Crystal  Case  Method  Remark  Result
Si(110), with one H on each top Si atom  one impact of a neutral 25 eV Ar atom, incident along the normal, aimed at a point 0.1 Å from the highest Si atom, on a line that passes 0.91 Å from H 1.2 Å above the top and 0.10 Å from Si at the top, slab at 0 K, depths below the host's highest atom, negative above it  r²SCAN molecular dynamics  one trajectory, not a mean  PE gain (t = 1.2 fs) -0.01 eV; PE gain (t = 7.1 fs) 0.14 eV; PE gain (t = 13.1 fs) 1.05 eV; PE gain (t = 19.7 fs) 3.32 eV; PE gain (t = 26.9 fs) 11.42 eV; PE gain (t = 28.4 fs) 12.69 eV
clean β-Si3N4 (0001) surface after reconstruction  one impact of a neutral 50 eV Ar atom, incident normally, aim point 0.1 Å from the uppermost atom, N, path passing top-level N at 0.10 Å and Si 0.6 Å below the top at 1.47 Å, slab at 0 K, depth is distance below the host's highest atom, negative above it  r²SCAN molecular dynamics  one trajectory, not a mean  PE gain (t = 39 fs) 17.08 eV; PE gain (t = 92.3 fs) 28.99 eV; PE gain (t = 137 fs) 18.43 eV; PE gain (t = 185.2 fs) 13.94 eV; PE gain (t = 216.2 fs) 13.05 eV; PE gain (t = 257.7 fs) 10.78 eV